Computed values

Compound & System & Theory & Remark & Result \\
\hline
Ge(110)-H surface & reaction SnH4(g) + H* → SnH3* + H2(g) (exchange with a surface group; the two bonds swap partners) at a surface Ge atom, 1.36 nm² slab cell & ωB97M-V//r2SCAN+rVV10 with a CCSD(T) cluster correction & not checked against measurements & adsorption energy before reaction (negative if bound) -0.23 eV \\
α-cristobalite SiO2(101) surface with a single-silanol density of 4.9 nm⁻² & reaction O-H* + SiMe3(NMe2) → O-SiMe3* + HNMe2 (first ligand exchange), 1.63 nm² slab cell & HSE06-D3(BJ)//r2SCAN+rVV10 & not checked against measurements & adsorption energy before reaction (negative if bound) -1.05 eV; reaction energy (from the separated reactants to the separated products) -1.07 eV; reaction energy (from the separated reactants to the adsorbed products, before desorption) -1.89 eV; desorption energy of the gaseous product 0.82 eV \\
otherwise H-passivated Si(001)-2×1 surface with rebonded SB steps & reaction PH3(g) → PH2* + H* (dissociative adsorption; PH2 goes to the Si atom and H to the Ge atom) at two neighbouring rebonded atoms at a step's foot (bare Si and bare Ge), 4.73 nm² slab cell & RPBE//r2SCAN+rVV10 & not checked against measurements & adsorption energy before reaction (negative if bound) -0.82 eV; reaction energy (from the separated reactants to the product) -1.79 eV \\
(2×1)-reconstructed Si(001) slab with the remaining surface sites capped by Cl atoms & reaction AlCl3(g) → AlCl2* + Cl* (dissociative adsorption) at the two atoms of one dimer (bare Si and bare Si), periodic cell with a 2.36 nm² cross section & HSE06-D3(BJ)//r2SCAN+rVV10 & not checked against measurements & adsorption energy before reaction (negative if bound) -2.15 eV; reaction energy (from the separated reactants to the product) -2.15 eV \\
hydroxyl-terminated α-Al2O3(0001), 15.3 bridging OH per nm² & reaction O-H* + TaCl5 → O-TaCl4* + HCl (first ligand exchange), 1.37 nm² slab cell & rev-vdW-DF2//r2SCAN+rVV10 & not checked against measurements & adsorption energy before reaction (negative if bound) -1.27 eV; reaction energy (from the separated reactants to the separated products) -0.67 eV; reaction energy (from the separated reactants to the separated products, at the best site found) -1.45 eV; reaction energy (from the separated reactants to the adsorbed products, before desorption) -1.13 eV; desorption energy of the gaseous product 0.47 eV \\
unpassivated GaN(10-10) surface & etch step COF2(g) → COF (on 1 Ga and 1 N) + F (on 1 Ga) (COF2 breaking its C-F bond), periodic slab with a lateral area of 0.99 nm² & r2SCAN+rVV10 & not checked against measurements; the path starts from an adduct & adsorption energy before reaction (negative if bound) -2.22 eV \\
bare amorphous InGaZnO4 surface & etch step CH3F(g) → CH3 (on 1 O) + F (on 1 In and 1 Zn) (CH3F breaking its C-F bond), lateral cell area of 1.16 nm² & rev-vdW-DF2//r2SCAN+rVV10 & not checked against measurements; one patch of a glass that a learned potential made & adsorption energy before reaction (negative if bound) -0.67 eV; reaction energy (from the separated reactants to the product) -0.42 eV \\
β-Si3N4(0001) with 6.0 NH2 and 6.0 NH per nm² & reaction N-TaCl4* + NH3 → N-TaCl3(NH2)* + HCl (co-reactant's ligand exchange; following N-H* + TaCl5 → N-TaCl4* + HCl; the grafted Ta is bonded to one N of the surface; one surface proton has also moved), 1.50 nm² cell & rev-vdW-DF2//r2SCAN+rVV10 & not checked against measurements & adsorption energy before reaction (negative if bound) -0.81 eV; reaction energy (from the separated reactants to the separated products, at the best site found) 0.85 eV \\
H-covered In0.25Ga0.75N(0001) with a 2×2 N-adatom reconstruction & reaction Mg(C5H5)2(g) + H* → MgC5H5* + C5H6(g) (exchange with a surface group; the molecule's C atom bonds to the surface group's H atom, and the rest of the molecule stays on the surface) at a surface N adatom, 1.11 nm² slab cell & rev-vdW-DF2//r2SCAN+rVV10 & not checked against measurements; one random arrangement of the alloy & adsorption energy before reaction (negative if bound) -1.34 eV; reaction energy (from the separated reactants to the separated products) 0.59 eV; reaction energy (from the separated reactants to the adsorbed products, before desorption) -0.02 eV; desorption energy of the gaseous product 0.62 eV \\
uncovered Pt(111) surface & reaction Hf(NMe2)4 → Hf(NMe2)3* + NMe2* (dissociative adsorption), 1.07 nm² slab cell & rev-vdW-DF2//r2SCAN+rVV10 & not checked against measurements; its electronic state is in doubt & adsorption energy before reaction (negative if bound) -3.49 eV; reaction energy (from the separated reactants to the product) -2.62 eV; reaction energy (from the separated reactants to the product, at the best site found) -3.07 eV \\
otherwise bare InP(001)(2×4) mixed-dimer surface & reaction AsH2C(CH3)3(g) + CH3* → AsHC(CH3)3* + CH4(g) (exchange with a surface group; the molecule's H atom bonds to the surface group's C atom, and the rest of the molecule stays on the surface) at a surface In atom, H bonded to a neighbouring P, A = 2.77 nm² per cell & HSE06-D3(BJ)//r2SCAN+rVV10 & not checked against measurements & adsorption energy before reaction (negative if bound) -1.09 eV; reaction energy (from the separated reactants to the separated products) -1.51 eV; reaction energy (from the separated reactants to the adsorbed products, before desorption) -1.66 eV; desorption energy of the gaseous product 0.15 eV \\
clean InAs(110) & reaction Ga(CH3)3(g) → Ga(CH3)2* + CH3* (dissociative adsorption; Ga(CH3)2 goes to the As atom and CH3 to the In atom) at two bonded surface atoms (bare In and bare As), 1.57 nm² cell & RPBE//r2SCAN+rVV10 & not checked against measurements & adsorption energy before reaction (negative if bound) 0.13 eV; reaction energy (from the separated reactants to the product) 0.08 eV \\
H-saturated 4H-SiC(000-1) & reaction SiCl2(g) + H* → SiHCl2* (insertion in a surface bond) at a surface C atom, 0.98 nm² slab cell & HSE06-D3(BJ)//r2SCAN+rVV10 with a CCSD(T) cluster correction & not checked against measurements & adsorption energy before reaction (negative if bound) -0.43 eV; reaction energy (from the separated reactants to the product) -2.19 eV \\
hydroxylated monoclinic HfO2(001), with 7.6 bridging OH per nm² & reaction O-H* + Hf(NEtMe)4 → O-Hf(NEtMe)3* + HNEtMe (first ligand exchange), 1.06 nm² cell & r2SCAN+rVV10 & not checked against measurements; crowded by its periodic images & adsorption energy before reaction (negative if bound) -2.40 eV \\
fluorinated β-Ga2O3(010) with 11.6 F/nm² & ligand transfer F* + HBr → Br* + HF, which hands Br to a top Ga atom (originally bonded to 3 F and 2 O), lateral cell area of 1.37 nm² & HSE06-D3(BJ)//r2SCAN+rVV10 & not checked against measurements; the surface is metastable, as it has a lower form & adsorption energy before reaction (negative if bound) -0.67 eV; reaction energy (from the separated reactants to the separated products) -0.79 eV; reaction energy (from the separated reactants to the adsorbed products, before desorption) -1.68 eV; desorption energy of the gaseous product 0.89 eV \\
uncovered Re(0001) surface & reaction MoCl5 → MoCl4* + Cl* (dissociative adsorption), 1.05 nm² slab cell & r2SCAN+rVV10 & not checked against measurements & adsorption energy before reaction (negative if bound) -5.58 eV; reaction energy (from the separated reactants to the product) -5.66 eV; reaction energy (from the separated reactants to the product, at the best site found) -6.51 eV \\
monolayer MoS2, with one top S in 16 missing & etch step HF(g) → F (on 1 Mo) + H (on 2 Mo) (HF splitting its H-F bond, starting over Mo and S), periodic slab with a lateral area of 1.40 nm² & HSE06-D3(BJ)//r2SCAN+rVV10 & not checked against measurements & adsorption energy before reaction (negative if bound) -0.23 eV; reaction energy (from the separated reactants to the product) 0.01 eV \\
H-covered (000-1) surface of AlN & reaction Ga(C2H5)3(g) + H* → Ga(C2H5)2* + C2H6(g) (exchange with a surface group; the molecule's C atom bonds to the surface group's H atom, and the rest of the molecule stays on the surface) at a surface N atom, H on 3 of every 4 surface atoms, 1.00 nm² slab cell & ωB97M-V//r2SCAN+rVV10 & not checked against measurements & adsorption energy before reaction (negative if bound) -1.90 eV; reaction energy (from the separated reactants to the separated products) -1.19 eV; reaction energy (from the separated reactants to the adsorbed products, before desorption) -1.54 eV; desorption energy of the gaseous product 0.34 eV \\